Calculated properties

| formula | case | functional | remark | lowest activation energy for migration along the boundary minus that in the bulk [eV] | migration barrier in the easiest direction minus the bulk's, plus the segregation energy [eV] |
|---|---|---|---|---|---|
| diffusion of the pair of substitutional Al and a vacancy on Ta sites along the Σ7 (21-30) twin boundary in WC-type TaN | - | RPBE | not checked against measurements; not relaxed in its magnetic state | 0.23 | -0.85 |
| diffusion of the pair of substitutional S and a vacancy on Ru sites along the coincidence interface of RuAl(110) with Ti(0001) | matched at 10:18 surface cells, rotated by 5.3°, Ti strained by -2.2% and -4.2% | DFT (PBEsol) | the same calculation in r2SCAN missed its lab check; an idealized interface; metastable, as the host can rebuild around the defect; a path might leave an antisite behind; the defect's lowest form includes an antisite, and might come apart | 1.19 | 0.11 |